Computed values

optB88-vdW//rev-vdW-DF2 run on elementary step (CH3)2NNH2(ad) → CH3N(CH2)NH2(ad) + H(ad) on acac-modified Ru(0001) (ligand density 2.5 nm⁻²), 1.59 nm² cell, acac: acetylacetonate (remark: the same calculation in rev-vdW-DF2 missed its lab check on clean surfaces' barriers; any barrier to entering the layer is left out) finished: Ea,app (from the gas-phase reactant) = -0.76 eV
DD-PBE0 on HSE06 geometries run on alpha-quartz SiO2, Zr–Ge defect pair (Zr_Si–Ge_Si), charge -1, spin 1/2, about C1 symmetry, nucleus: O with 1 Ge at 1.80 Å and 1 Zr at 1.92 Å, 1.8 Å from the atom with the most spin (remark: a lower, rearranged state exists) finished: ¹⁷O isotropic hyperfine coupling constant = -10.5 MHz, uniaxial hyperfine constant b of the oxygen-17 nucleus (A∥ = a + 2b) = -4.11 MHz, ¹⁷O NQCC = -3.70 MHz, N↑ − N↓ in the atom's Voronoi cell = 0.022 electrons
harmonic transition-state theory on RPBE//rev-vdW-DF2 run on reaction Rh(MeCp)(chd)* → Rh(cyclo[CH2CHCHCHCHCH])(MeCp)* + H* on Rh(211) precovered with 7.3 CO per nm², 1.78 nm² cell, chd: 1,3-cyclohexadiene (remark: the barrier may be too low, as DFT didn't follow the whole path; may be too fast, as any rise to the separated fragments isn't counted) finished: common logarithm of the reaction probability per surface collision from the gas phase at 300 °C, layer blocking not included = -21.3
r2SCAN ΔSCF on r2SCAN+rVV10 geometries run on amorphous InGaZnO4 surface at a coverage of 6.9 OH per nm², Mo atom (in F4HMoO; bonded to 4 F and O, and to 2 O of the surface) of the adsorbed product of the step O-MoF5* + H2O → O-MoF4(OH)* + HF (earlier: MoF6 binds at O-H and loses F as HF), θ = 0.86 nm⁻² (remark: not checked against measurements; one small patch, and a learned potential made the glass; the surface is metastable, as it has a lower form; the product may have lower forms; less sure for a transition metal in a compound) finished: initial-state contribution to the Mo 3d5/2 core-level shift relative to Mo bonded to 6 F in gas-phase MoF6 = -2.36 eV
TASK on r2SCAN+rVV10 geometries run on 2H-WSe2 (P63/mmc) with a substitutional Cl_Se density of 3.2×10²⁰ cm⁻³ (1% of the Se sublattice), non-SOC calculation, bulk layered phase, ordered array of charge-neutral dopants, undoped lattice constants from r2SCAN+rVV10 (remark: not checked against measurements) finished: εF − εc for the undoped host with a jellium background at matched electron concentration = 0.094 eV
LDA run on polar orthorhombic (Pca21) Hf0.5Zr0.5O2 with Sr on 3.12% of the cation sites and compensating vacancies on 1.56% of the O sites, (111) film at +2% biaxial strain, one quasi-random Zr16Hf15SrO63 cell, uniform polarization reversal with oxygen crossing the cation planes, through Pbcm (remark: the same calculation in r2SCAN+rVV10 missed its lab check; real films switch at far lower fields) finished: theoretical intrinsic coercivity from the steepest slope of the polarization-reversal path, forward = 19.9 MV/cm, homogeneous-switching coercive field from the path's steepest slope, backward = 17.2 MV/cm
PBEsol on r2SCAN geometries run on TiN in Fm-3m, In diffusing by the vacancy mechanism, substitutional on the N site, paired with V_N (remark: not checked against measurements; an upper bound; activation energies built on it missed their lab check) finished: 3D migration barrier = 3.17 eV, highest transition-state energy among the impurity hops, referenced to the ground-state impurity–vacancy complex = 1.59 eV
transition-state theory on RPBE with r2SCAN+rVV10's prefactor run on a single Sb adatom at an A step (with a square microfacet) of Zn(0001) (remark: the same calculation in r2SCAN+rVV10 missed its lab check on barriers) finished: terrace hopping rate per path at 25 °C = 1.2e+10 s⁻¹, terrace hopping rate per path at 100 °C = 3.3e+10 s⁻¹